[DFT-r2SCAN] Mg3VO4 (space group Cmmm): enthalpy of formation = -2.78 eV atom⁻¹
[DFT-r2SCAN] CoSbTe (space group P213): enthalpy of formation = -0.14 eV atom⁻¹
[DFT-PBE] AlNiGe (space group F-43m): enthalpy of formation = -0.41 eV atom⁻¹
[DFT-r2SCAN] RuWB2 (space group Imm2): enthalpy of formation = -0.18 eV atom⁻¹